Within TASK, K2NaYF6 (P21/c) is found to have a computed direct–fundamental bandgap difference (TASK) of 0.02 eV. Be₂NaCsF₆ (P2₁) was studied in TASK, where its computed direct–fundamental bandgap difference (TASK) equals 0.09 eV. Within TASK, ZnLa₂BaO₅ (I4/mcm) is found to have a computed direct–fundamental bandgap difference (TASK) of 0.30 eV. CsPb2BrF4 (P4/mmm) was studied in TASK, where its computed direct–fundamental bandgap difference (TASK) equals 0.32 eV.